First-principles data

- Fe4PtPdNi2 intermetallic (#25), (100)-plane biaxial strain: -4.5%, cell clamped out of plane: PBEsol spin polarisation near the Fermi level -19.81 %, largest spin moment on one atom 2.592 μB, mean in-plane stress, positive in tension -25.16 GPa